First-principles data

With RPBE at r²SCAN's lattice, we obtain for the nitrogen-molybdenum pair (N$_{O}$–Mo$_{In}$) in bixbyite In$_2$O$_3$ (charge +1, C1 symmetry) a N–Mo bond length at the defect of 1.792 angstrom.